Simulation summary

Task: estimate the r²SCAN result for Ni2Ge (P-62m).
Answer: formation energy -0.3 eV/atom
Experimentally, Ni2Ge (Pnma) has a formation enthalpy of -0.3804 eV/atom.

Q: What does r2SCAN+rVV10 give for K2TlGaCl4 (P2/m, #10)?
A: The formation energy is -1.6 eV/atom.

Task: estimate the r²SCAN result for Ca3Mg8Zn3 (Immm).
Answer: formation energy 0.0 eV/atom

Q: What does r2SCAN+rVV10 give for mercury(II) sulfide (HgS) (P6_3/m, #176)?
A: The formation energy is -0.1 eV/atom.
In the lab, HgS (P3121) shows a formation enthalpy of -58.2 kJ/mol (298 K, red form).

Task: estimate the r2SCAN+U result for Cs2RbV3F12 (P-1, #2).
Answer: formation energy -3.2 eV/atom

Task: estimate the r²SCAN result for Rh4Ir3Cu (C2/m, #12).
Answer: formation energy 0.0 eV/atom

Task: estimate the r²SCAN result for In15GaSn4 (P4/mmm, #123).
Answer: formation energy 0.1 eV/atom

Q: What does r²SCAN give for Ni4In2N (I4/mmm, #139)?
A: The formation energy is -0.1 eV/atom.

Q: What does r2SCAN+rVV10 give for Ba2MgSb2 (Ibam, #72)?
A: The formation energy is -1.2 eV/atom.

Q: What does r²SCAN give for Sc3Mn2Co7 (R-3m, #166)?
A: The formation energy is -0.2 eV/atom.

Task: estimate the r²SCAN result for K3LiIr2O9 (P6_3/mmc, #194).
Answer: formation energy -1.2 eV/atom

Task: estimate the r²SCAN result for GaCr3Se5 (C2/m, #12).
Answer: formation energy -0.7 eV/atom

Q: What does r²SCAN give for Cs4NaU3O12 (Im-3m, #229)?
A: The formation energy is -2.8 eV/atom.

Q: What does r²SCAN give for Li2ZrGeS4 (P2/m, #10)?
A: The formation energy is -1.3 eV/atom.

Q: What does r²SCAN give for ScMg4Pd15 (P4/mmm, #123)?
A: The formation energy is -0.5 eV/atom.

Q: What does r²SCAN give for Ba3GaGe3 (Imm2, #44)?
A: The formation energy is -0.7 eV/atom.